the N–Co pair (neutral atoms, isolated) (lowest state found, E(AB) − E(A) − E(B)) was studied in scalar-relativistic ωB97M-V (remark: not checked against measurements), where its interatomic potential energy U(r) at r = 0.4 Å equals 765.3 eV, its interatomic potential energy U(r) at r = 0.45 Å equals 548.3 eV, its interatomic potential energy U(r) at r = 0.5 Å equals 387.6 eV, its interatomic potential energy U(r) at r = 0.6 Å equals 194.7 eV, its interatomic potential energy U(r) at r = 0.7 Å equals 101.6 eV and its interatomic potential energy U(r) at r = 0.8 Å equals 54.93 eV.